When Ti2NbTa2C5 (No. 12) (under biaxial strain of +2.25% in the (100) plane) is calculated with DFT (PBE), the longest distance from C to its first shell of neighbours is 2.281 Å and the strain normal to the (100) plane is -1.218 %.
We ran DFT (PBEsol) on C2Si3 (No. 8) (uniaxial strain ε = -1.2% along [100]) and found that its longest distance from C to its first shell of neighbours is 1.926 Å and its mean transverse strain is 0.340 %.